We ran hybrid DFT (HSE06) on V_O near the a-SiO₂/a-InGaZnO₄ interface, model 2 (5.5 Å from interface 2 in a-InGaZnO₄, coordinated by 3 Ga and 1 In) (remark: one site in one model; one charge is only metastable; the glass itself may hold the carrier; not converged with the cell's size; this method missed its lab check; includes rebonding) and found that its vertical level above valence band of amorphous InGaZnO4 (charge +1 to 0) is 3.36 eV, its relaxation energy after the vertical transition (charge +1 to 0) is 0.58 eV, its vertical level above valence band of amorphous InGaZnO4 (charge 0 to +1) is 1.83 eV, its relaxation energy after the vertical transition (charge 0 to +1) is 0.95 eV and its mass-weighted displacement ΔQ between the charge states (+1/0) is 5.1 amu^½ Å.